First-principles data

* BiSb3Te6 in #160: HSE06+D3 V/N 30.8 Å³/atom
* BaLa5Te8 in #82: DFT (PBEsol) magnetic moment 0.00 μ_B/atom
* GdHCl2 in #194: r²SCAN+rVV10 exfoliation energy per unit area 12.9 meV Å⁻²
* Hf15WO32 in #1, (1-10) surface: r2SCAN meta-GGA surface formation energy 1.81 J/m²
* LaSiTe3 in P21/c: r²SCAN+rVV10 B0 39 GPa
* CaPdCu in #74, (031) surface: r2SCAN meta-GGA vacuum work function 3.10 eV
* Al2CO in #166: HSE06 with spin-orbit coupling offset of the lowest direct bandgap above the fundamental bandgap (HSE06 hybrid functional with spin–orbit interaction) 0.00 eV, Eg(HSE06) − Eg(HSE06+SOC) 0.01 eV
* Sc3FeGe3 in #12, (20-1) surface: r2SCAN meta-GGA r2SCAN E_ads(NH3, molecular) -1.08 eV